## CuSc2(P2O7)2 in P2_1/c
DFT-r2SCAN results
magnetization: 0.040 T

## TaMnCo in Imma
DFT-r2SCAN results
magnetization: 0.93 T
spin polarization at the Fermi level: -1 %

## Hf2Co3Pt3 in Pmmm
DFT-r2SCAN results
magnetization: 0.27 T
spin polarization at the Fermi level: -84 %

## LiTi2O4 in P2/m
r²SCAN+U results
magnetization: 0.073 T
spin polarization at the Fermi level: 38 %

## Rb2KTiCl6 in Immm
r²SCAN+U+rVV10 results
magnetization: 0.039 T

## FeNi12As3 in P4/mmm
DFT-r2SCAN results
magnetization: 0.59 T
spin polarization at the Fermi level: -35 %

## Fe3W(PO4)6 in R3
r²SCAN+U results
magnetization: 0.20 T
spin polarization at the Fermi level: -100 %

## CoRh2InB in P4/mmm
DFT-r2SCAN results
magnetization: 0.024 T
spin polarization at the Fermi level: 1 %

## LiAm(CO3)2 in C2/c
DFT-r2SCAN results
magnetization: 0.64 T

## RbV4Cl11 in Pmma
r²SCAN+U+rVV10 results
magnetization: 0.31 T
spin polarization at the Fermi level: 100 %

## CuNiSnS4 in Imma
DFT-r2SCAN results
magnetization: 0.091 T
spin polarization at the Fermi level: 100 %

## VNi9Ga2 in P4/mmm
DFT-r2SCAN results
magnetization: 0.074 T
spin polarization at the Fermi level: -72 %

## KAm2Cl8 in P-1
r²SCAN+rVV10 results
magnetization: 0.40 T
spin polarization at the Fermi level: 100 %

## low-temperature phase MnBi in P6_3/mmc
DFT-r2SCAN results
magnetization: 0.95 T
spin polarization at the Fermi level: 24 %
measured: saturation magnetisation = 0.754 T (NiAs type, low-temperature phase, 300 K)

## MnCuZn6 in P4/mmm
DFT-r2SCAN results
magnetization: 0.37 T
spin polarization at the Fermi level: -22 %

## FePt in Pmma
DFT-r2SCAN results
magnetization: 1.51 T
spin polarization at the Fermi level: -52 %
measured: FePt (L1_0, P4/mmm): saturation magnetisation = 1.433 T

## Na2IrBr6 in P-31m
r²SCAN+rVV10 results
magnetization: 0.045 T
spin polarization at the Fermi level: -96 %

## BaCaCoF6 in P-31c
r²SCAN+U results
magnetization: 0.23 T

## Ni4In in I4/m
DFT-r2SCAN results
magnetization: 0.30 T
spin polarization at the Fermi level: -58 %

## Gd3In5O12 in Ia-3d
DFT-r2SCAN results
magnetization: 0.87 T

## Na4Pu3WN8 in C2/m
DFT-r2SCAN results
magnetization: 0.53 T
spin polarization at the Fermi level: 100 %

## CoV3Sb2(PO4)6 in P1
r²SCAN+U results
magnetization: 0.20 T

## La2NiRh4P3 in P-4m2
DFT-r2SCAN results
magnetization: 0.049 T
spin polarization at the Fermi level: -35 %

## CaLa2In2 in P4/mbm
DFT-r2SCAN results
magnetization: 0.073 T
spin polarization at the Fermi level: -1 %

## EuTi(PO4)2 in C2
DFT-r2SCAN results
magnetization: 0.54 T
spin polarization at the Fermi level: 100 %

## CoNi2Pt in Cm
DFT-r2SCAN results
magnetization: 0.91 T
spin polarization at the Fermi level: -69 %

## CaYCo4 in F-43m
DFT-r2SCAN results
magnetization: 0.62 T
spin polarization at the Fermi level: -81 %

## Cu5SnO4(BO3)2 in P2_1/c
DFT-r2SCAN results
magnetization: 0.062 T

## Ni3CrSe2S2 in Cmm2
DFT-r2SCAN results
magnetization: 0.14 T
spin polarization at the Fermi level: -70 %

## TaNi8Rh6 in P-1
DFT-r2SCAN results
magnetization: 0.54 T
spin polarization at the Fermi level: -48 %

## CaCu3Ni4O12 in Im-3
r²SCAN+U results
magnetization: 0.19 T
spin polarization at the Fermi level: 100 %

## CrH2P3O10 in P2_1/c
r²SCAN+U results
magnetization: 0.19 T